Simulation summary

Formula & Symmetry & Case & lab value & Theory & Remark & Result \\
\hline
ScAsO3 & Pnma & - & - & G0W0 with the Bethe-Salpeter equation (from r²SCAN) & estimated for the indirect exciton, with the direct one at 4.14 eV & calculated optical gap by G0W0 and the Bethe-Salpeter equation 3.68 eV \\
AlCo6Sc12 & Im-3 & - & - & DFT (r2SCAN) & - & volume 19 Å³/atom \\
perfluoroethane & C2/m & (11-1) face & - & r²SCAN+rVV10 & - & surface energy 0.1 J/m2 \\
GaHf2N & P63/mmc & - & - & the Boltzmann equation for a metal (r²SCAN, scaled by Ziman's formula, with PBEsol's spin-orbit correction) & - & phonon-limited resistivity at 77 K by Ziman's formula in r2SCAN, with any correction for spin-orbit coupling 4.21 μΩ cm \\
Sc3As2Se & Immm & - & - & DFT (r2SCAN) & - & density 4.92 g/cm³; energy above competing phases -3 meV/atom; cohesive energy 5.12 eV/atom; states at Fermi level 0.30 per eV per atom \\
PdRhB & Fdd2 & (001) face & - & DFT (r2SCAN) & - & surface energy 2.1 J/m2 \\
olivine-type Ca2GeS4 & - & - & - & r²SCAN+rVV10 & - & volume 25 Å³/atom \\
Ga2InN3 & Cmc21 & - & - & hybrid DFT (HSE06) & - & calculated band gap 2.2 eV \\
Sc2AgSi2 & P4/mbm & (100) surface & - & DFT (PBEsol) & - & work function 3.4 eV \\
Ag2RuSc8 & C2/m & (010) face & - & DFT (r2SCAN) & - & work function 3.4 eV \\
Zn2ZrGe2 & Cmcm & - & - & r²SCAN, for the best-conducting or the mean polarisation & above a zero of ε1 at 0.72 eV that is too damped to count & energy of the lowest plasmon for the best-conducting or the mean polarisation 16.86 eV \\
Mo2Y5O12 & C2/m & - & - & Meep, on r²SCAN with the gap of HSE06 & - & wire grid's extinction ratio at 193 nm 12.3 dB; wire grid's transmittance at 193 nm 50 % \\
CuGe12Si16P3 & P1 & (100) surface & - & DFT (r2SCAN) & may be polar & surface energy 1.2 J/m2 \\
InCdAc & C2/m & - & - & DFT (r2SCAN) & - & formation energy -0.6 eV/atom \\
manganese dioxide & Pnma & temperature: 300 & MnO2 (phase not stated): thermal conductivity = 7.234 W/(m K) (298 K) & Boltzmann equation in PET-OMat, on a structure that the potential relaxed and DFT didn't & - & share of the lattice thermal conductivity that is tunnelling between modes at 300 K by the Boltzmann equation in a learned potential 0.80 %; share of the heat-carrying phonons' scattering that is by four-phonon collisions at 300 K by the Boltzmann equation in a learned potential 6.1 %; free path beyond which half of the heat is carried at 300 K by the Boltzmann equation in a learned potential 61.4 nm; lattice thermal conductivity along a at 300 K by the Boltzmann equation in a learned potential 20.70 W/(m K); lattice thermal conductivity along b at 300 K by the Boltzmann equation in a learned potential 72.24 W/(m K); lattice thermal conductivity along c at 300 K by the Boltzmann equation in a learned potential 19.03 W/(m K) \\
Si2BP & P2221 & - & - & r²SCAN with independent particles and G0W0's gap & - & spread of the onset of absorption between polarisations 0.39 eV; electronic permittivity by independent particles 10.58; limiting solar efficiency of a film 500 nm thick 14.2 %; absorption coefficient at 589 nm 2.01 per μm \\